PBEsol + Landauer transport predicts that the Σ37 (610)[001] symmetric tilt grain boundary in CsCl-type RuAl (remark: the same calculation in r2SCAN missed its lab check on pure metals' clean boundaries; its magnetic state is unsure) has a specific resistance of the spin-up channel of 1.16 fΩ m² and a RA_↓ of 1.16 fΩ m².